First-principles data

crystal; method; remark; result
glassy silicon barium zirconium oxynitride (Si0.56Ba0.31Zr0.13O1.358N0.221); r2SCAN with HSE06's shift; a learned potential made the glass; "calculated Eg (Tauc) 4.64 eV; n(633 nm) 1.748"
amorphous Ge46Se54; r2SCAN with HSE06's shift; "a learned potential made the glass; this method failed a lab check: Tauc gap, between like materials"; calculated Eg (Tauc) 0.988 eV
amorphous La85Hf15 oxynitride with 9% N; r2SCAN with HSE06's shift; a learned potential made the glass; "calculated Eg (Tauc) 3.55 eV; n(633 nm) 2.147"
glassy Al0.29Ta0.27Hf0.25Si0.19O1.99; r2SCAN with HSE06's shift; a learned potential made the glass; "calculated Eg (Tauc) 5.16 eV; n(633 nm) 1.862"
glassy Ta0.46Hf0.44Zr0.1O2.23; r2SCAN with HSE06's shift; a learned potential made the glass; "calculated Eg (Tauc) 4.71 eV; n(633 nm) 2.133"
amorphous Si84Al10Mg6 oxide; r2SCAN with HSE06's shift; a learned potential made the glass; "calculated Eg (Tauc) 7.16 eV; n(633 nm) 1.480"
glassy Si0.75Mg0.25O1.75; r2SCAN with HSE06's shift; a learned potential made the glass; "calculated Eg (Tauc) 6.44 eV; n(633 nm) 1.524"
glassy Hf0.44Zr0.39Sc0.17O1.92; r2SCAN with HSE06's shift; a learned potential made the glass; "calculated Eg (Tauc) 5.30 eV; n(633 nm) 2.099"
glassy S0.5Si0.33Ge0.17; r2SCAN with HSE06's shift; "a learned potential made the glass; this method failed a lab check: Tauc gap, between like materials"; calculated Eg (Tauc) 1.80 eV
amorphous Si66Mg19Al15 oxide; r2SCAN with HSE06's shift; a learned potential made the glass; "calculated Eg (Tauc) 6.54 eV; n(633 nm) 1.528"
glassy Al0.71Nb0.29O1.79; r2SCAN with HSE06's shift; a learned potential made the glass; "calculated Eg (Tauc) 4.28 eV; n(633 nm) 1.905"
glassy Hf0.49La0.27Zr0.24O1.86; r2SCAN with HSE06's shift; a learned potential made the glass; "calculated Eg (Tauc) 5.39 eV; n(633 nm) 2.094"
amorphous Al39Ta36Ti25 oxide; r2SCAN with HSE06's shift; a learned potential made the glass; "calculated Eg (Tauc) 4.30 eV; n(633 nm) 2.022"
glassy silicon lanthanum oxynitride (Si0.65La0.35O0.644N0.787); r2SCAN with HSE06's shift; a learned potential made the glass; "calculated Eg (Tauc) 4.06 eV; n(633 nm) 2.038"
amorphous Hf57Ta37Zr6 oxide; r2SCAN with HSE06's shift; a learned potential made the glass; "calculated Eg (Tauc) 4.94 eV; n(633 nm) 2.078"
amorphous Zr63Al24Si13 oxide; r2SCAN with HSE06's shift; a learned potential made the glass; "calculated Eg (Tauc) 5.34 eV; n(633 nm) 2.007"
glassy Zr0.42Ti0.31Hf0.27Ox; r2SCAN with HSE06's shift; a learned potential made the glass; "calculated Eg (Tauc) 4.40 eV; n(633 nm) 2.201"
glassy Si0.7B0.3O1.85; r2SCAN with HSE06's shift; a learned potential made the glass; "calculated Eg (Tauc) 8.36 eV; n(633 nm) 1.463"
glassy Se0.67Si0.28Ge0.05; r2SCAN with HSE06's shift; "a learned potential made the glass; this method failed a lab check: Tauc gap, between like materials"; calculated Eg (Tauc) 2.41 eV
glassy Se0.66Ge0.21Te0.13; r2SCAN with HSE06's shift; "a learned potential made the glass; this method failed a lab check: Tauc gap, between like materials"; calculated Eg (Tauc) 1.49 eV
glassy silicon aluminum oxynitride (Si0.59Al0.41O1.113N0.455); r2SCAN with HSE06's shift; a learned potential made the glass; "calculated Eg (Tauc) 5.66 eV; n(633 nm) 1.720"
glassy Si0.63Y0.25Al0.12O1.81; r2SCAN with HSE06's shift; a learned potential made the glass; "calculated Eg (Tauc) 6.66 eV; n(633 nm) 1.622"
glassy Ti0.63Al0.28Ta0.09O1.9; r2SCAN with HSE06's shift; a learned potential made the glass; "calculated Eg (Tauc) 4.14 eV; n(633 nm) 2.214"
glassy Al0.68Y0.32Ox; r2SCAN with HSE06's shift; a learned potential made the glass; "calculated Eg (Tauc) 5.79 eV; n(633 nm) 1.781"